Computed values

r2SCAN on r2SCAN+rVV10 geometries predicts that the reaction Si-O + H2O → Si-OH + H-O of one molecule with one Si-O bond in amorphous SiO2 (low density) (a single typical 1.63 Å bond between the attacked Si (bound to 4 O) and the leaving O (bound to 2 Si, bond angle 136°)) (remark: barely checked against measurements; the glass is a bond-switching model; probably about 0.2 eV too low, to judge by coupled cluster on molecules) has an energy of the transition state with respect to the separated reactants (free molecule and glass) of 1.46 eV and an E_act with respect to the molecule's most favorable state next to the bond of 1.41 eV.